DFT results

Task: estimate the GGA-PBE result for the (001) surface of HfZrO4 [P21] (15.8 Å film).
Answer: E_vac − E_CBM 1.64 eV

Task: estimate the GGA-PBEsol result for tetragonal Na4SeS [#123].
Answer: average high-frequency dielectric constant 3.764, n∞ (orientational average) 1.940 and double refraction (ne − no) 0.000

Q: What does HSE give for the (11-20) surface of Ge3SSeTe [P3m1] (6.0 Å film)?
A: The E_vac − E_CBM is 4.02 eV.

Q: What does GGA-PBEsol give for the (11-20) face of trigonal GaAlN2 [#156] (9.4 Å film)?
A: The E_vac − E_CBM is 3.54 eV.

Task: estimate the GGA-PBEsol result for a neutral Ti-on-Sn antisite in Ti3Sn [Pm-3m] (32-atom cell).
Answer: electronic DOS in a window of about ±0.4 eV centered on the Fermi energy 1.381 states/eV per atom

Task: estimate the WC result for a neutral vacancy on the Zn sublattice (V_Zn) in rhombohedral MgZnO2 [#166] (28-atom cell) (remark: doubtful: the moment doesn't fit the electron count, so bands are partly filled on this k-mesh).
Answer: total spin moment per cell 1.849 μ_B and largest atomic spin magnetic moment 0.130 μ_B

Task: estimate the GGA-PBE result for the (100) surface of rutile MoO2 [P42/mnm] (11.7 Å film).
Answer: surface energy per unit area 1.17 J m-2

Task: estimate the MACE-MPA-0+D3(BJ) (machine-learned potential) result for a neutral vacancy on the S sublattice (V_S) (site 1 of 6) in trigonal MgCd3Zn2S6 [#156] (36-atom cell, from the pure elements).
Answer: defect formation enthalpy ΔHf 3.43 eV

Q: What does GGA-PBEsol give for the (010) face of orthorhombic Sn3Ge2Pb [#44] (6.7 Å film)?
A: The surface energy per unit area is 0.65 J m-2.

Task: estimate the GGA-PBE result for the (001) face of cubic cobalt monogermanide (11.6 Å film).
Answer: electron work function 4.50 eV

Q: What does GGA-PBEsol give for the (11-20) face of trigonal WMoN2 [#156] (5.8 Å film)?
A: The surface energy per unit area is 1.59 J m-2.

Task: estimate the GGA-PBE result for the (010) surface of W3MoSi8 [Cmmm] (3.9 Å film).
Answer: electronic DOS in a window of about ±0.2 eV centered on the Fermi energy 1.122 states/eV per atom